Simulation summary

compound, space group, system, functional, remark, result
zirconium nitride (ZrN), Fm-3m, "hydrogen atoms randomly occupying nitrogen lattice sites, 5.8 defects per 100 lattice sites, i.e. 12% of the N sublattice", r2SCAN on PBEsol geometries, -, "g(EF), electronic density of states per atom at the Fermi level 0.32 states/(eV atom)"
ordered Hf0.5Zr0.5O2, Pc, "La_Zr, polar orthorhombic phase, Hf and Zr in alternate (001) planes, charge +2, spin 3/2, about C1 symmetry, nucleus: O with 2 Hf at 2.08 to 2.09 Å, 1 O at 2.29 Å and 1 La at 2.43 Å, 4.4 Å from the atom with the most spin", DD-PBE0 on HSE06 geometries, "a lower, rearranged state exists; the ground state is unsure; the defect's images may have set the spin's place", "isotropic hyperfine interaction with the oxygen-17 nucleus -16.5 MHz; oxygen-17 anisotropic hyperfine constant b, defined by A∥ = a + 2b -19.9 MHz; oxygen-17 quadrupole coupling constant (QCC) -5.86 MHz; Voronoi spin population of the atom 0.373 electrons"
monoclinic hafnium oxide, -, "Ag_i, most stable geometry for each charge state", DD-r2SCAN, not checked against measurements, "relaxation volume at charge +3, Fermi level at the top of the valence band 11.3 Å3; V_rel (q = +3, EF = CBM) 15.1 Å3; sensitivity of the defect formation energy to biaxial tensile strain in the (001) plane, charge state +3, electron chemical potential at the VBM -213 meV/%; slope of defect formation energy vs. tensile strain, uniaxial stress along [100], charge +3, Fermi level at the valence band edge -35 meV/%"
single silver atom supported on bare α-Al2O3(0001), -, -, transition-state theory on r2SCAN+rVV10, "this method missed its lab check on barriers; the prefactor is assumed, and may be tenfold off; only a scale, as the barrier is under 3 kT", single-path hopping rate in the most favorable direction at 250 °C 5.6e+11 s⁻¹; single-path hopping rate in the most favorable direction at 400 °C 1.4e+12 s⁻¹
bare β-Si3N4 (0001) surface, -, "Cl atom (bonded to Zr, and to Si of the surface; one of 3 alike) of intact adsorbed ZrCl4, surface concentration Γ = 0.67 nm⁻²", HSE06 ΔSCF on r2SCAN+rVV10 geometries, "not checked against measurements; the surface is metastable, as it has a lower form", Cl 2p3/2 core-level shift (CLS) from the line of Cl bound to Zr in gas-phase ZrCl4 -0.66 eV
(01-12) face of α-AlF3 after addition of one AlF3 formula unit, -, "reaction Al(C2H5)2* + F* → AlF(C2H5)2(g) at the added Al atom (originally bonded to 5 F), periodic surface cell, 1.92 nm² in area", r2SCAN+rVV10, not checked against measurements; a state may be metastable, energy required for desorption of the etch product 3.11 eV
"isolated Cr atom on defective free-standing ML 1H-TaS2 (one V_S, upper S sublayer)", -, "adatom arriving from the upper side, at its relaxed position, 47-atom periodic layer", rev-vdW-DF2, -, work function on the side with the atom 5.66 eV
AlH3(NEtMe2) adsorbed on α-cristobalite SiO2(101) with 4.9 single silanols per nm², -, associative (non-dissociative) adsorption at 0.61 nm⁻², HSE06-D3//r2SCAN+rVV10, the same calculation in r2SCAN+rVV10 missed its lab check, Ead (negative values indicate attraction to the surface) -0.90 eV